DFT results

- Ta3Mn3Ir3Al2Tl [#44]: SCAN+rVV10 calculated E_gap 0.5 eV
- Ru5Al3 [#187]: r²SCAN calculated E_gap 0.0 eV
- CoNi3Si8 [#221], -2.25% uniaxial strain along [110]: SCAN calculated E_gap 0.0 eV
- CaLa2AuAl3Ge2 [#38]: r2SCAN+SOC calculated E_gap 0.0 eV
- Mg2SiGePSb3 [#1]: GGA-PBEsol calculated E_gap 0.6 eV
- RbBa2TaO5 [#71], +0.8% biaxial strain in the (010) plane: r2SCANh calculated E_gap 4.5 eV
- MgGa2Te4 [P-42m]: LDA (VWN) calculated E_gap 0.5 eV
- Ni9Ga2Ge [#164]: HISS calculated E_gap 0.0 eV
- Cu2SnS3 [#9], +0.5% uniaxial strain along [001]: HISS calculated E_gap 1.4 eV
- As4TeSe3Cl4 [P1]: rVV10 calculated E_gap 0.9 eV
- KN3 [#166]: HSE calculated E_gap 5.4 eV
- K2Cd2OSe2 [#12], +3% biaxial strain in the (010) plane, other dimensions held: evGW@r2SCAN calculated E_gap 2.7 eV
- AgMnInS3 [#1]: GW (G0W0@r2SCAN) calculated E_gap 1.5 eV
- Hf4ZnCu [P4/mmm]: vdW-DF-cx calculated E_gap 0.0 eV
- MgCd3SeTe3 [#156]: r2SCAN+rVV10 calculated E_gap 1.0 eV
- alpha-cristobalite SiO2, +1% biaxial strain in the (001) plane, other dimensions held: DD-RSH-CAM calculated E_gap 10.8 eV; vs measured: unstrained SiO2 (phase not stated): band gap = 9.0 eV (300 K)